Computed values

formula; symmetry; system; functional; remark; result
ordered LaAl₀.₅Ga₀.₅O₃; R3̄, no. 148; -; DFT (PBEsol); -; formation energy referenced to the R3̄c phases of LaGaO₃ and LaAlO₃ 3.872 meV/atom
In₃P₂As; P3m1, no. 156; neutral In-on-P antisite (site 2 of 2), supercell size: 24 atoms, reference: pure elements; DFT-LDA; doubtful: it includes the strain energy of another functional's geometry; formation energy 1.75 eV
ZrTi₂; P6/mmm, no. 191; (101̄0) surface, 8.1 Å thick film; PET-OMat-S (machine-learned potential); -; specific surface energy 1.96 J m-2
ordered In₀.₇₅Ga₀.₂₅Te; Pm, no. 6; 2D sheet, layer count 1; r2SCAN+rVV10; -; directionally averaged hole effective mass (harmonic mean) 3.151 m_0